First-principles data

At the HLE17 level, SiSe2 (space group C2221) shows a theoretical band gap of 2.26 eV. Measurements on SiSe2 (phase not stated) find a band gap of 2.4 eV.